[hybrid DFT (HSE06)] diindium selenide in P-3m1, No. 164: softest optical mode frequency at q = 0 (negative if unstable) = 77.10 1/cm
[hybrid DFT (HSE06)] Zn3Al in Cmmm, No. 65 (remark: doubtful: it relaxed to a cell whose proportions differ from the given one's by over 8%): D(E) averaged from about 0.2 eV below to about 0.2 eV above EF = 0.262 states/eV per atom, average Fermi velocity = 14.19 10⁵ m/s
[MACE-MPA-0 (machine-learned potential)] antiperovskite Ti3InN, +3% uniaxial strain along [001]: strain energy per atom = 5.887 meV atom⁻¹, uniaxial tensile stress (negative in compression) = 4.234 GPa
[r2SCAN+D3(BJ)] CsRbTlInO4 in P2/m, No. 10: calculated Eg = 1.71 eV
[hybrid DFT (HSE06)] Ra4TeSeF4 in Cmmm, No. 65: volume = 28.0 Å³/atom
[DFT (r2SCAN)] SrCuZn2In in Imm2, No. 44: D(E) averaged from about 0.2 eV below to about 0.2 eV above EF = 0.498 states/eV per atom, direction-averaged ωp = 6.005 eV, ρ0λ averaged over transport directions = 11.20 10⁻¹⁶ Ω m²
[HSE06@PBE] Na5Li3O4 in P-43m: calculated Eg = 4.26 eV
[r2SCAN+D3(BJ)] Sb2S2Te in R-3m, +0.75% biaxial strain in the (0001) plane: volume = 27.0 Å³/atom
[DFT (r2SCAN)] La2Co3Ge in R-3m: mass per unit volume = 8.680 g/cm³, average nearest-neighbour interatomic distance = 2.588 Å, lattice parameter a = 5.510 Å, c lattice constant = 11.51 Å, average distance from the Co site to its 12 nearest neighbors = 2.852 Å
[DFT (r2SCAN)] Ca6Se3O2 in C2/m, No. 12, +1% biaxial strain in the (001) plane: softest optical mode frequency at q = 0 (negative if unstable) = 51.47 1/cm
[PET-OMat-S (machine-learned potential)] Ba3SrZn2Bi2Sb2 in Pm (remark: without LO-TO splitting): top zone-centre optical mode = 177 1/cm
[r2SCAN+SOC] SrCuSi in I41md, No. 109: D(E) averaged from about 0.2 eV below to about 0.2 eV above EF = 0.458 states/eV per atom
[DFT (PBEsol)] K2Li2PbO4 in C2/m: Hill-averaged shear modulus GH = 31.22 GPa, Young's modulus (Voigt–Reuss–Hill average) = 80.32 GPa, Voigt-Reuss-Hill Poisson ratio ν_VRH = 0.286, vL (polycrystal) = 4.567 km s⁻¹, shear sound speed (polycrystalline) = 2.499 km s⁻¹
[SOGGA] K2SnHfSe4 in P2/m, No. 10: formation energy = -1.08 eV/atom
[HSEsol] Ba2YO4 in I4/mmm, No. 139, on the lattice of Ba2InO4: D(E) averaged from about 0.2 eV below to about 0.2 eV above EF = 0.782 states/eV per atom
[hybrid DFT (HSE06)] CdPbF6 in R-3, No. 148 (remark: doubtful: it relaxed to a cell whose proportions differ from the given one's by over 8%): formation energy = -2.12 eV/atom